First-principles data

With r²SCAN-D4/SMD//B3LYP-D4, we obtain for H2O2-mediated Si–O bond scission in the SiO2 model cluster Si(OSiH3)(OH)2-OSiH3 in water without cleavage of the etchant's O–O bond (3 further explicit waters, etchant at 1 mol/L, associative path) (remark: this method missed its lab check) a G_rel of the reactant complex (RC) at 25 °C, with the infinitely separated reactants set to zero of 12.8 kJ/mol, a Gibbs energy of activation for TS1 measured from the separated reactants (Si-O formation and H transfer, 25 °C) of 59.6 kJ/mol, a G_rel of the 1st intermediate (adduct, T = 25 °C, referenced to separated reactants) of 57.3 kJ/mol, a G_rel of the 2nd TS (H transfer, 25 °C, reference: reactants at infinite separation) of 69.9 kJ/mol, a ΔG of the second intermediate vs. separated reactants (adduct, 25 °C) of 72.1 kJ/mol and a free energy at 25 °C of the third activated complex (cleavage of the Si-O bond) with the separated reactants taken as zero of 77.5 kJ/mol. Calculations on cation-anion co-doped m-Hf0.5Zr0.5O2 (P21/c), Nb on 6.25% of cation sites, N on 3.12% of anion sites (stress-free, one quasi-random Hf15Zr15Nb2O62N2 cell) with r²SCAN+rVV10 yield an ECN(O) of 3.4, a mean bond length of oxygen atoms of 2.130 Å, an ECN(N) of 3.6 and a mean bond length of nitrogen atoms of 2.113 Å. With scalar-relativistic r²SCAN, we obtain for the H–Cd pair (neutral atoms, isolated) (lowest electronic state found) an energy of the next electron configuration found above the lowest at 0.6 Å separation of 0.62 eV and an energy of the next electron configuration found above the lowest at 0.7 Å separation of 0.80 eV. Calculations on an O atom (bonded to 2 In, 1 Ga and 1 Zn; 3.51 Å from the defect) at an O vacancy holding one H (charge -1; as H on metal; the missing O was bonded to 3 In; nearest metals In at 1.8 Å, In at 2.0 Å, In at 2.5 Å, Zn at 2.6 Å and In at 3.6 Å) in amorphous phase of In-Ga-Zn-O with 3:1:1 cation stoichiometry with LAK on r²SCAN geometries (remark: such values missed their lab check; a learned potential made the glass; metals trap two of the electrons, and in HSE06 such forms are almost never as stable as charge +1) yield a ¹⁷O quadrupolar coupling constant C_Q of 2.57 MHz. Calculations on Mo(C6H6)2 adsorbed on Mo/N-terminated β-Mo2N(001) with RPBE//rev-vdW-DF2 (remark: the same calculation in rev-vdW-DF2 missed its lab check) yield a binding energy to the surface (negative if bound) of 0.26 eV and a formation energy relative to Mo(s), CH4(g) and H2(g) of 16.11 eV. With PBE0-D3(BJ)//ωB97X-D3(BJ), we obtain for the gas-phase dissociative ionization e⁻ + HfCpBr → HfCp⁺ + Br + 2 e⁻ (remark: not checked against measurements; a ground state's spin is unsure) a 0 K thermochemical threshold energy of 10.72 eV. With r²SCAN+rVV10, we obtain for a shorted capacitor of tetragonal (P4mm) PbTiO3 (001) between TiN(001) electrodes (16 cation planes thick, ending in TiO2 below and PbO above, rock-salt TiN strained to fit the film, abrupt single-domain model, polarized away from the top interface) (remark: not checked against measurements; the electrode is strained by up to 8.1%) an out-of-plane strain at the film centre with respect to bulk constrained to the same in-plane lattice of -1.2 %. Calculations on the Kr–Sb pair (neutral atoms, isolated) (lowest electronic state found, relative to the separate atoms) with scalar-relativistic ωB97M-V (remark: not checked against measurements) yield an interaction energy ΔE_int at 2.2 Å of 3.419 eV, an interaction energy ΔE_int at 2.4 Å of 2.106 eV, an interaction energy ΔE_int at 2.6 Å of 1.526 eV, an interaction energy ΔE_int at 2.8 Å of 0.900 eV, an interaction energy ΔE_int at 3 Å of 0.485 eV and an interaction energy ΔE_int at 3.25 Å of 0.209 eV. Calculations on F⁻ binding to [CoF2(H2O)4]⁺ in water (giving [CoF3(H2O)3] + H2O) with ωB97M-V/C-PCM//B3LYP-D4 with no outer waters (remark: the same calculation in ωB97M-V/SMD missed its lab check) yield a log10 of the association constant at 25 °C of 18.1. Calculations on NH3-assisted hydrolysis of the Si–O bond in the SiO2 cluster model Si(OH)3-OSiH3 in aqueous solution (3 further explicit waters, etchant at 1 mol/L, associative path) with ωB97M-V/SMD//B3LYP-D4 (remark: this method missed its lab check) yield a G_rel of the reactant complex (RC) at 25 °C, with the infinitely separated reactants set to zero of 13.2 kJ/mol, a Gibbs energy of activation for TS1 measured from the separated reactants (Si-O formation and H transfer, 25 °C) of 57.1 kJ/mol, a Gibbs free energy of the intermediate (adduct) relative to the separated reactants at 25 °C of 39.8 kJ/mol, a ΔG of TS2 vs. separated reactants (Si–O cleavage, 25 °C) of 62.6 kJ/mol and a ΔG(separated reactants → product complex) at 25 °C of 24.6 kJ/mol. Calculations on Ga-site Au (Au_{Ga}) in IGZO (InGaZnO4) (P2/m) (with its cations ordered, net spin 0 μB at charge 0 and 1 μB at charge -1) with HISS (remark: such values missed their lab check) yield a Franck–Condon shift d_FC in charge state 0, from the geometry of charge state -1 of 1.33 eV, a S_HR in charge state 0, from the geometry of charge state -1 of 49, a ħω_eff, charge state q = 0, along the 0/-1 configuration coordinate of 23 meV, a Franck–Condon shift d_FC in charge state -1, from the geometry of charge state 0 of 1.55 eV, a S_HR in charge state -1, from the geometry of charge state 0 of 65 and a ħω_eff, charge state q = -1, along the 0/-1 configuration coordinate of 21 meV. With rev-vdW-DF2//r²SCAN+rVV10, we obtain for WCl5 adsorbed on a full inhibitor layer of butanethiol (bound by BuSH → C4H9* + S* + ½ H2; 2.7 per nm²) on clean (110) surface of tungsten (1.48 nm² cell) (remark: not checked against measurements; it binds more strongly between the inhibitors; the adsorbed precursor is ionized, so this holds only at about one per cell) a molecular E_ads, negative for exothermic adsorption of -1.29 eV.